| Crystal | Space group | Functional | Result |
|---|---|---|---|
| Hf2Ta2C3 (hafnium tantalum carbide) | C2/m | r2SCAN | incompressibility 231 GPa |
| In2BiSb (indium bismuth antimonide) | P-4m2 | r2SCAN+rVV10 | mean atomic volume 36.2 Å³ per atom |
| MgCdZn2Se4 | I-42m | r2SCAN+rVV10 | minimum interband spacing to the next-higher band over near-edge electron states 1.45 eV; electron effective mass in the lightest direction 0.15 m_e; electron effective mass in the heaviest direction 0.16 m_e; abs(E_c↑ − E_c↓) 0.00 eV; splitting between the lowest and next conduction bands at the conduction band minimum 1.52 eV; closest approach in energy of the top valence band to the next lower band around the VBM 0.00 eV |
| Mn-Ga compound MnGa2 | P4/mmm | r2SCAN | weighted surface energy of the Wulff shape 1.092 J/m2; Wulff shape flatness 1; equilibrium crystal shape (ECS) elongation 1.01; equilibrium morphology sphericity 0.93; energy of formation of a 5 nm nanocrystal -0.016 eV/atom |